Calculated properties

According to r²SCAN+rVV10, the band of the Si-O stretch of O bonded to Hf and Si (mixed with the Hf-O stretch of O bonded to Hf and Si; the higher in wavenumber of 2 such; one mode per cell) at the reacting site after the step Hf-O-H* + SiMe3(NMe2) → Hf-O-SiMe3* + HNMe2 (earlier: HfCl4 binds at O-H and loses Cl as HCl, then H2O replaces the grafted group's Cl with OH, releasing HCl (three times)) on hydroxylated (101) face of α-cristobalite SiO2 with 4.9 OH nm⁻² present as single silanols (1.6 nm² per periodic cell) (remark: the product may have lower forms) has a mean length of the stretching bonds of 1.610 Å, a Cartesian force constant between the bond's two atoms (along the bond) of 26.3 eV/Å² and a share of the named motion in the band of 56 %.